Computed values

LDA (VWN) run on PdAg5 (space group Cmmm) finished: average DOS within approximately ±0.2 eV of the Fermi level = 0.270 states/eV per atom
rev-vdW-DF2 run on GaAlO2 (space group R-3m), +2.4% uniaxial strain along [1-100] finished: average DOS within approximately ±0.2 eV of the Fermi level = 0.049 states/eV per atom, strain energy Es = 5.265 meV/atom, uniaxial tensile stress (negative in compression) = 6.318 GPa
AM05 run on CaNiSi2 (space group P63/mmc) finished: average DOS within approximately ±0.2 eV of the Fermi level = 0.317 states/eV per atom
PBEsol run on TiNbAl (space group P63/mmc), [11-20], [1-100] shear strain component = +3.6% finished: average DOS within approximately ±0.2 eV of the Fermi level = 0.473 states/eV per atom, strain energy Es = 5.173 meV/atom, τ = 2.823 GPa
rVV10 run on As2Te5 (space group C2/m) finished: average DOS within approximately ±0.2 eV of the Fermi level = 0.141 states/eV per atom, Hill shear modulus = 13.29 GPa, VRH Young's modulus = 34.39 GPa, Poisson's ratio from the Hill-averaged bulk and shear moduli = 0.294
optB86b-vdW+U run on Ru2O3 (ruthenium sesquioxide) (space group Immm) finished: average DOS within approximately ±0.2 eV of the Fermi level = 0.819 states/eV per atom
PBEsol run on AlB2-type HfB2 (space group P6/mmm), +3% uniaxial strain along [11-20] finished: average DOS within approximately ±0.2 eV of the Fermi level = 0.101 states/eV per atom, strain energy Es = 15.09 meV/atom, uniaxial tensile stress (negative in compression) = 16.24 GPa
rMS-RPBEl run on WMoPt2 (space group I4/mmm), in the unit cell of WMoRh2 finished: average DOS within approximately ±0.2 eV of the Fermi level = 0.867 states/eV per atom, average Fermi velocity = 3.731 10⁵ m/s
r²SCAN run on Zr5Ru3 (space group P4/mmm), [110] axis strained by -2.25%, remaining dimensions unchanged finished: average DOS within approximately ±0.2 eV of the Fermi level = 0.632 states/eV per atom, strain energy Es = 7.458 meV/atom, uniaxial tensile stress (negative in compression) = -5.900 GPa
AM05 run on Ta2GaC MAX phase finished: average DOS within approximately ±0.2 eV of the Fermi level = 0.371 states/eV per atom
LDA run on FeRh3Al2 (space group P4/mmm), [100] axis strained by +3%, remaining dimensions unchanged finished: average DOS within approximately ±0.2 eV of the Fermi level = 0.593 states/eV per atom, spin polarization ratio near the Fermi energy = -62.15 %, maximum spin magnetic moment on a single atom = 3.063 μ_B
HSE06 run on V5WC3 (space group P3m1) finished: average DOS within approximately ±0.2 eV of the Fermi level = 0.419 states/eV per atom
HSE03 run on ScCo2Al (space group Fm-3m), in the unit cell of ScCo2Sn finished: average DOS within approximately ±0.2 eV of the Fermi level = 0.478 states/eV per atom, spin polarization ratio near the Fermi energy = -5.06 %, maximum spin magnetic moment on a single atom = 1.895 μ_B
PBEsol run on L12 TiCo3 (space group Pm-3m), +1.5% biaxial strain in the (001) plane, other dimensions held finished: average DOS within approximately ±0.2 eV of the Fermi level = 1.209 states/eV per atom, average Fermi velocity = 2.331 10⁵ m/s, spin polarization ratio near the Fermi energy = -62.87 %, maximum spin magnetic moment on a single atom = 1.095 μ_B, strain energy Es = 5.941 meV/atom, average in-plane stress (tensile positive) = 6.052 GPa
MS1 run on VCu3 (space group Pm-3m) finished: average DOS within approximately ±0.2 eV of the Fermi level = 0.639 states/eV per atom, average Fermi velocity = 3.479 10⁵ m/s, spin polarization ratio near the Fermi energy = 10.56 %, maximum spin magnetic moment on a single atom = 2.308 μ_B
rev-vdW-DF2 run on In3AlSe6 (space group R3), (0001) in-plane biaxial strain of +1.5% finished: average DOS within approximately ±0.2 eV of the Fermi level = 0.137 states/eV per atom
r²SCAN+SOC run on NbRhCu4 (space group F-43m) (remark: doubtful: the average over energy may be far from the value at the Fermi level itself, and can even change the other way) finished: average DOS within approximately ±0.2 eV of the Fermi level = 0.287 states/eV per atom
BEEF-vdW run on WAl3 (space group Pmm2) finished: average DOS within approximately ±0.2 eV of the Fermi level = 0.348 states/eV per atom, average Fermi velocity = 5.162 10⁵ m/s
SCAN run on L12-ordered Au3Cu, (110) in-plane biaxial strain of -1% (remark: doubtful: the k-mesh, or the interpolation on it, may be too coarse) finished: average DOS within approximately ±0.2 eV of the Fermi level = 0.307 states/eV per atom, average Fermi velocity = 8.581 10⁵ m/s
HSE06 run on Sc2FePd (space group P4/mmm) finished: average DOS within approximately ±0.2 eV of the Fermi level = 0.189 states/eV per atom, average Fermi velocity = 7.097 10⁵ m/s
LDA run on CrRh2 (space group Immm), in the unit cell of MoRh2 finished: average DOS within approximately ±0.2 eV of the Fermi level = 1.463 states/eV per atom, average Fermi velocity = 2.927 10⁵ m/s, maximum spin magnetic moment on a single atom = 0.000 μ_B
r²SCAN run on NaPtAgGe2 (space group I-4m2) finished: average DOS within approximately ±0.2 eV of the Fermi level = 0.380 states/eV per atom, Hill shear modulus = 16.61 GPa, VRH Young's modulus = 46.41 GPa, elastic constant C11 = 110.5 GPa, elastic constant C12 = 34.59 GPa, elastic constant C13 = 71.95 GPa
HSE06 run on beta-Sn (space group I41/amd) finished: average DOS within approximately ±0.2 eV of the Fermi level = 0.414 states/eV per atom, average Fermi velocity = 14.38 10⁵ m/s
MS-B86bl run on Ti4As5 (space group I4/m) finished: average DOS within approximately ±0.2 eV of the Fermi level = 0.392 states/eV per atom